| Crystal | Symmetry | System | Method | Remark | Result |
|---|---|---|---|---|---|
| wurtzite ZnO with Sr on 33.3% of the cation sites | - | stress-free, one quasi-random Zn32Sr16O48 cell | LDA | not checked against measurements | lattice parameter a 3.411 angstrom; c lattice parameter 5.362 angstrom |
| gas-phase oxidative addition Rh(C2H4)(acac) + SiH2Cl2 → RhH(SiHCl2)(C2H4)(acac) | - | acac: acetylacetonate | ωB97X-D3(BJ) | the bond is only partly broken in the product | separation in the product of the silicon and hydrogen atoms whose bond was cleaved 1.86 angstrom; Mayer bond order of the broken Si-H bond in the product 0.33; Rh-Si distance in the product (new bond) 2.23 angstrom; Mayer bond order of the product's new rhodium–silicon bond 0.92; Rh-H distance in the product (new bond) 1.57 angstrom; Mayer bond order of the product's new rhodium–hydrogen bond 0.65 |
| scission of chemisorbed Ru(CO)₄ into adsorbed Ru(CO)₃ and adsorbed CO on CsCl-type RuSi(110) with Ru/Si termination | - | - | harmonic transition-state theory on RPBE//rev-vdW-DF2 | an earlier saddle may be higher; it probably has a faster way to split; no saddle was found on the path | log10 k_f(200 °C) in s⁻¹ 10.2; log10 k_f(300 °C) in s⁻¹ 10.8; log10 k_f(400 °C) in s⁻¹ 11.2; log10 of the site-normalized backward rate constant in s⁻¹ at unit coverages, 300 °C 7.1; base-10 logarithm of the reactive sticking coefficient at 300 °C 0.0 |
| ZrSiO4 | I41/amd | Bi on Zr's site | r2SCAN with HSE06 band edges | this method missed its lab check | q_max (stable charge states) 1 e; lower end of the stable charge-state range -1 e |
| single Ru_Si defect 4.2 Å beneath the Si-terminated TaSi₂(10-12) surface | - | - | rev-vdW-DF2 | - | perpendicular height of ruthenium measured from the outermost atoms of the clean surface -3.93 angstrom; Ru displacement from the ideal lattice site 0.22 angstrom; distance between Ru and the closest Si atom 2.47 angstrom; distance between Ru and the closest Ta atom 2.59 angstrom; atoms-in-molecules (AIM) charge of ruthenium -0.78 e; maximum host-atom displacement 0.23 angstrom |
| wet-etch step in which aqueous H₂O₂ breaks the Ga-O bond of the Ga₂O₃ cluster model Ga(OH)₂(H₂O)-OGa(OH)₂(H₂O) while keeping its own O-O bond | - | extra explicit waters: 3, etchant: 1 M, path: new group binds to the metal first | PBE0-D3(BJ)/SMD//B3LYP-D4 | this method missed its lab check; the metal has fewer neighbors than in many solids, so may react far more easily than its film; the metal may hold too few waters; ωB97M-V's barriers on metals are below measured ones; forms with a further bridge, which can be much lower, were left out | maximum Gibbs energy rise from the reactants or any minimum to a later transition state at 25 °C 41.3 kJ/mol; base-10 logarithm of the per-bond Eyring rate in s⁻¹ at 25 °C and an etchant concentration of 1 mol L⁻¹ 5.6 |
| non-crystalline In–Ga–Zn oxide with [In]:[Ga]:[Zn] = 3:1:1 | - | O atom (bonded to 2 In and 1 Ga; 3.39 Å from the defect) at interstitial H (charge +1; as a hydroxyl; nearest metals Ga at 2.5 Å, Zn at 2.6 Å, In at 2.7 Å, In at 2.9 Å and In at 3.1 Å) | LAK on r2SCAN geometries | such values missed their lab check; a learned potential made the glass | C_Q (e²qQ/h) of ¹⁷O 4.30 MHz |
| rhombohedral CaSi₂ (calcium disilicide) | R-3m | vacant Si site (VSi), Si 6c site with nearest-neighbor Si at 2.38 Å | r2SCAN | - | relaxation volume in a 192-site supercell -9.8 Å^3; d_min(vacancy–Si) 2.10 angstrom |
| shorted metal-ferroelectric-metal structure of Pca2_1 Hf₀.₅Zr₀.₅O₂(111) with N-terminated WN(0001) as top and bottom electrodes | - | idealized single-domain stack with sharp interfaces, ordered alloy film of 6 cation planes, its in-plane lattice imposed on WN (NiAs prototype), polarization taken as the change from cubic fluorite | r2SCAN+rVV10 | not checked against measurements; an electrode reconstructed | internal electric field along the film normal (positive along the polarization) 4.0 MV/cm |
| α-gallium(III) nitride | - | vacancy-H pair (Va_{Ga}–Hᵢ), overall spin moment 2 μB when the defect charge is 0, 1 μB when it is -1 | HISS + one-dimensional multiphonon theory with HSE06 coupling | the spin is unsure; from an extrapolated curve; other routes probably dominate; such values missed their lab check badly, and real capture can be far faster | direct nonradiative multiphonon hole capture cross section at room temperature, initial charge state -1 1e-17 cm² |
| the gas-phase dissociative ionization e⁻ + IrCp(C2H4) → Ir(C2H4) + Cp⁺ + 2 e⁻ | - | - | CCSD(T)//ωB97X-D3(BJ) | not checked against measurements | thermodynamic threshold (T = 0 K) 12.35 eV |
| HF + SiH(OH)(SiH₃)(SnH₃) reaction yielding SiF(OH)(SiH₃)(SnH₃) + H₂ in water | - | pure water as a continuum only, non-dissociated solutes at 1 mol/L | ωB97M-V/SMD//B3LYP-D4 | checked against only a few measurements; the continuum hydrates HF too weakly | Δ_rG(25 °C) -108.0 kJ/mol; reaction electronic energy -103.9 kJ/mol |